{"formula": "interstitial O near the interface of amorphous La2O3 on amorphous SiO2", "case": "3.2 Å into the amorphous La2O3 from interface 1, bonded to 4 La + 1 O at charge +2, bonded to 4 La at charge -2", "xc": "TASK", "remark": "one site in one model; a metastable level in HSE06; includes a wider rearrangement of the stack; the defect moves or rebonds away from this site; not converged with the cell's size; its depth differs with its charge; the same calculation in HSE06 missed its lab check", "ε(0/-1) − E_VBM, a-La₂O₃ [eV]": 1.22, "ε(-1/-2) − E_VBM, a-La₂O₃ [eV]": 0.27}